Formula; Symmetry; Functional; Remark; Energy of mixing from Mg3SSeTe and Zn3SSeTe in the Imm2 structure [meV/atom]
Mg2ZnSSeTe; C2; mBEEF; doubtful: it includes the strain energy of another functional's geometry; -6.192
Zn₃Mg₃S₂Se₂Te₂; C2, monoclinic; mBEEF; doubtful: it includes the strain energy of another functional's geometry; -19.52